Calculated properties

compound  space group  system  theory  remark  result  observed
BiSbSe₂Te  R3m  two-dimensional crystal, 2-layer-thick film  LDA  -  electron affinity 4.91 eV  -
TaW₂Ge₂Si₄  Cm  (010) surface, film thickness 6.9 Å  MACE-MPA-0 (machine-learned potential)  -  surface energy 1.65 J/m²  -
Heusler MnCo2Sb  Fm-3m  (110) surface, 4.2 Å film  LDA  -  work function 4.26 eV  -
ilmenite-type silver bismuthate  -  -  PBEsol+D3(BJ)  doubtful: it includes the strain energy of another functional's geometry  formation energy -0.64 eV per atom  -
TaNbN  P3m1  (112̄0) surface, film thickness 4.7 Å  BLYP  -  density of states within about 0.2 eV of the Fermi level 0.794 states/eV per atom  -
tetragonal γ-lithium aluminate  -  (001) surface, film thickness 6.3 Å  PBE  -  mean distance to the nearest neighbour 1.747 Å; distance between the film's outermost nuclei 4.945 Å; shortest distance between two atoms 1.678 Å  -
CrB-type yttrium monosilicide  -  (100) surface, film thickness 4.3 Å  PET-OMAD-S (machine-learned potential)  -  surface energy 1.52 J/m²  -
Hf₂Ti₂CN  Pm  -  LDA  doubtful: it includes the strain energy of another functional's geometry  formation energy -1.09 eV per atom  -
MgZnO₂  P6̄m2  (112̄0) surface, film thickness 7.0 Å  PBEsol  -  surface energy 1.16 J/m²  -
W₃MoTe₈  Pm  -  r2SCAN  -  density of states within about 0.4 eV of the Fermi level 0.263 states/eV per atom  -
Ni₂GeSi  -  thin (100)-oriented layer, ~9 Å thick, outermost Ge replaced by Ti  PBEsol  -  density of states within about 0.2 eV of the Fermi level 0.515 states/eV per atom  -
Co₃Cu₃Sn₂  Pmm2  -  PET-OMat-S (machine-learned potential)  -  volume 13.5 Å³ per atom  -
sinoite (disilicon dinitride oxide)  -  (010) surface, film thickness 11.0 Å  LDA  -  ionization energy 7.02 eV  -
LaCu₂Si₂  I4/mmm  -  PBE  -  lattice constant a 4.164 Å; lattice constant c 9.934 Å  a = 4.152, c = 9.932 Å (ThCr2Si2 type, powder, 300 K, X-ray diffraction)
WZ gallium arsenide  -  (112̄0) surface, film thickness 6.0 Å  vdW-DF-C09  -  ionization energy 5.30 eV  GaAs (F-43m): ionisation energy 5.5 eV (sum of gap and electron affinity)
SrAuSi₃  I4mm  -  PBEsol+D3(BJ)  -  density of states within about 0.4 eV of the Fermi level 0.270 states/eV per atom  -